HSE06 hybrid DFT predicts that a (11-20)-oriented surface of RuLa2Si (space group R3m) (4.2 Å film) has a D(E) averaged from about 0.2 eV below to about 0.2 eV above EF of 0.721 states/eV per atom.
BLYP gives Hf substituting for Ti in Ti2Cr2AlC3 (space group P63/mmc) (25% Hf) a D(E) averaged from about 0.4 eV below to about 0.4 eV above EF of 0.567 states/eV per atom, an electron spin polarization in an energy window around EF of 24.09 %, a net magnetic moment of the simulation cell (spin only) of 4.213 μB and a maximum atom-resolved spin moment of 1.124 μB.